Computed values

When polar orthorhombic (Pca21) Hf0.5Zr0.5O2 with In on 6.25% of the cation sites and Ta on 6.25% of the cation sites (σ = 0, single SQS configuration, Hf14Zr14In2Ta2O64) is calculated with r2SCAN, the direction-averaged clamped-strain static permittivity is 23.9, the ε_11^S (static, a = long axis) is 20.7, the static dielectric tensor component ε_22 at constant strain is 26.2 and the static dielectric constant along the polar c axis at fixed strain is 24.9.
We ran r2SCAN+rVV10 on P42/nmc tetragonal HfO2 containing 3.12% silicon and 3.12% tin on the metal sites (σ = 0, single SQS configuration, Hf30SiSnO64) (remark: this method missed its lab check; the tetragonal cell is distorted, and is tetragonal only on average) and found that its direction-averaged clamped-strain static permittivity is 30.0, its ε_min^S (static, smallest principal value) is 18.3, its intermediate principal static κ at fixed strain is 32.7 and its largest principal static ε_r at constant strain is 39.0.
We ran r2SCAN+rVV10 on polar orthorhombic (Pca21) ZrO2 with Sc on 3.12% of the cation sites and V on 3.12% of the cation sites (σ = 0, single SQS configuration, Zr30ScVO64) and found that its direction-averaged clamped-strain static permittivity is 27.6, its ε_11^S (static, a = long axis) is 23.6, its static dielectric tensor component ε_22 at constant strain is 29.3 and its static dielectric constant along the polar c axis at fixed strain is 29.8.
We ran PBEsol on polar orthorhombic (Pca21) Hf0.5Zr0.5O2 with La on 18.8% of the cation sites and compensating vacancies on 4.69% of the O sites (σ = 0, single SQS configuration, Hf13Zr13La6O61) and found that its direction-averaged clamped-strain static permittivity is 26.3, its ε_11^S (static, a = long axis) is 25.9, its static dielectric tensor component ε_22 at constant strain is 26.5 and its static dielectric constant along the polar c axis at fixed strain is 26.6.
When Ti-doped monoclinic HfO2 (P21/c) with 9.38% of cation sites substituted (σ = 0, single SQS configuration, Hf29Ti3O64) is calculated with LDA, the direction-averaged clamped-strain static permittivity is 19.0, the ε_min^S (static, smallest principal value) is 15.1, the intermediate principal static κ at fixed strain is 19.9 and the largest principal static ε_r at constant strain is 22.0.
We ran HSE06 on ZrO2:Ge (Pca2₁, Ge on 3.12% of cation sites) (σ = 0, single SQS configuration, Zr31GeO64) and found that its direction-averaged clamped-strain static permittivity is 25.4, its ε_11^S (static, a = long axis) is 20.8, its static dielectric tensor component ε_22 at constant strain is 27.8 and its static dielectric constant along the polar c axis at fixed strain is 27.6.
We ran LDA on ZrO2:Ti (Pca2₁, Ti on 9.38% of cation sites) (σ = 0, single SQS configuration, Zr29Ti3O64) and found that its direction-averaged clamped-strain static permittivity is 28.3, its ε_11^S (static, a = long axis) is 23.5, its static dielectric tensor component ε_22 at constant strain is 30.5 and its static dielectric constant along the polar c axis at fixed strain is 30.8.
When the P21/c monoclinic phase of HfO2 with Gd dopants at 12.5% of cation sites and charge-neutralizing O vacancies at 3.12% of sites (coherent with the (001) plane of the polar phase at -2% biaxial strain, in its own most stable orientation, one SQS supercell (Hf28Gd4O62)) is calculated with PBEsol (remark: not checked against measurements), the direction-averaged clamped-strain static permittivity is 17.5, the clamped out-of-plane static dielectric constant with the long axis normal to the film and the 2-fold axis in-plane is 15.6, the ⟨ε_∞⟩ is 4.89, the ε_min^S (static, smallest principal value) is 15.3, the intermediate principal static κ at fixed strain is 18.1 and the largest principal static ε_r at constant strain is 19.0.